Formula & Space group & Case & Functional & Remark & Result \\
\hline
hexagonal LiNaTe & P-62m, hexagonal & Bi-for-Te substitution (next to 6 Li and 3 Na), 1 of 9 replaced & r²SCAN & - & theoretical max. energy gap near E$_{F}$ 2.343 eV; theoretical energy gap between occupied and unoccupied states 0.000 eV \\
tetragonal CoEuGe$_{3}$ & I4mm, tetragonal & Pb-for-Ge substitution (6-fold site), 1 of 15 replaced & r²SCAN & - & substitution energy E$_{sub}$ 1.0 eV \\
monoclinic Pb$_{2}$HgBr$_{4}$ (110) surface & C2/m, monoclinic & t$_{film}$ = 8.4 Å & HSE & doubtful: it includes the strain energy of another functional's geometry & surface energy σ 0.1 J m⁻² \\
Y4Ni2SiGe3 & Cm & - & WC & doubtful: it includes the strain energy of another functional's geometry & ΔE$_{f}$ -0.9 eV atom⁻¹ \\